First-principles data

When cleavage along a (10-10) plane doped with C at Al sites in AlN (#186) (WZ structure, 1 C per 4 primitive 2D cells (1.62 per nm²), cell charge q = 0, cut where the layer spacing is 1.79 Å, Al and N outermost on each face, C on the cleaved face after relaxation) is calculated with r2SCAN meta-GGA (remark: may depend on the slab's thickness; may be a surface state), the depth of the highest filled level below the vacuum level (of the face with C) is 4.07 eV.